Q: What does r2SCAN+U give for triclinic magnesium manganese niobium oxide Mg2MnNbO6 (space group P1, No. 1) (remark: without LO-TO splitting)?
A: The highest phonon wavenumber at q = 0 (without LO–TO splitting) is 766 cm-1.

Task: estimate the r2SCAN+U result for orthorhombic nickel scandium gallium oxide NiScGaO4 (space group Imma, No. 74).
Answer: 1D u_rms(Ni) at 298 K 0.065 Å, 1D u_rms(Sc) at 298 K 0.064 Å, 1D u_rms(Ga) at 298 K 0.061 Å and 1D u_rms(O) at 298 K 0.069 Å

Task: estimate the r²SCAN result for monoclinic CsF7Sb2 (space group C2/c, No. 15).
Answer: strongest infrared line wavenumber 516 cm-1, maximum IR mode intensity 415 km/mol, total integrated IR intensity 2728 km/mol and largest ωLO among the polar modes 570 cm-1

Task: estimate the r2SCAN with spin–orbit coupling result for orthorhombic magnesium cadmium selenide MgCd2Se3 (space group Imm2, No. 44).
Answer: undoped Seebeck coefficient α at 900 K (scattering rate ∝ DOS) -913 uV/K

Q: What does r²SCAN give for Ga2GeO4 (space group Ama2) (at 600 K)?
A: The median phonon mean free path for heat conduction is 16 nm, the median group velocity of heat-carrying phonons is 2.5 km s⁻¹ and the thermal-conductivity-weighted median phonon lifetime is 5.3 ps.

Task: estimate the r2SCAN with spin–orbit coupling result for holes in LaRhTeO6 (space group P-31c) (remark: The holes are so heavy that they may hop rather than move in bands, which the calculation assumes).
Answer: thermopower at 600 K for a doping level of 1e+18 cm⁻³ 865 uV/K, thermopower at 600 K for a doping level of 1e+19 cm⁻³ 667 uV/K, thermopower at 600 K for a doping level of 1e+20 cm⁻³ 468 uV/K and thermopower at 600 K for a doping level of 1e+21 cm⁻³ 268 uV/K

Task: estimate the HSE06 with spin–orbit coupling result for n-type conduction in monoclinic MgSeO3·2H2O (space group P21/c, No. 14).
Answer: thermopower at 600 K for a doping level of 1e+18 cm⁻³ -693 uV/K, thermopower at 600 K for a doping level of 1e+19 cm⁻³ -495 uV/K, thermopower at 600 K for a doping level of 1e+20 cm⁻³ -299 uV/K and thermopower at 600 K for a doping level of 1e+21 cm⁻³ -121 uV/K

Q: What does r²SCAN give for ferroelectric orthorhombic O2Zr?
A: The spontaneous polarization is 51.5 μC cm⁻², the barrier height for polarisation switching, upper bound is 19.4 meV per atom, the upper bound on the polar well depth is 9.9 meV per atom, the upper limit on the intrinsic ferroelectric switching field Esw is 18.8 MV/cm and the energy of the nonpolar reference structure relative to the polar phase is 9.9 meV per atom.